crystal, symmetry, theory, result
NaLiZnSe2, "P3m1, no. 156", MACE-MPA-0 (machine-learned potential), isotropic shear modulus μ (Hill approximation) 17.44 GPa; Hill Young's modulus EH 44.27 GPa; single-crystal elastic constant C11 66.24 GPa; single-crystal elastic constant C12 23.00 GPa; single-crystal elastic constant C13 15.36 GPa; single-crystal elastic constant C33 51.38 GPa
Hf4InPC2, "P-6m2, no. 187", AM05, calculated band-gap energy 0.00 eV